hybrid DFT (HSE06) predicts that Ca_Al in w-aluminum nitride (charge 0, spin 1/2, about Cs symmetry, nucleus: Al with 4 N at 1.86 to 1.90 Å, 1.9 Å from the atom with the most spin, mean of 2 alike) (remark: the isotropic part lacks core polarization) has an isotropic ²⁷Al HFCC of -27.7 MHz and a ²⁷Al dipolar hyperfine coupling b (A∥ = a_iso + 2b) of 0.84 MHz. PBEsol on HSE06 geometries predicts that Rhᵢ in alpha-alumina (R-3c, rhombohedral) (charge 0, spin 1/2, about C1 symmetry, nucleus: Al with 6 O at 1.85 to 1.97 Å, 3.99 Å from the atom with the most spin) (remark: the isotropic part lacks core polarization) has an isotropic ²⁷Al HFCC of 21.1 MHz and a ²⁷Al dipolar hyperfine coupling b (A∥ = a_iso + 2b) of 1.54 MHz.